Calculated properties

| formula | symmetry | theory | r2SCAN high-frequency relative permittivity |
|---|---|---|---|
| CsNa2Be6(BO3)5 | C2 | DFT-r2SCAN | 2.41 |
| NdLuSc2O6 | Ibca | DFT-r2SCAN | 4.14 |
| chalcopyrite CdSiSb2 | - | DFT-r2SCAN | 14.59 |
| W2TeS3 | R3m | DFT-r2SCAN | 11.50 |